DFT results

With LDA, we obtain for CaICl (C2/m) an effective mass of electrons of 0.86 m_0.
With r2SCAN, we obtain for Mn2Sn (I4/mmm) (remark: doubtful; without LO-TO splitting) a highest-frequency Γ mode without LO–TO splitting of 218 cm^-1.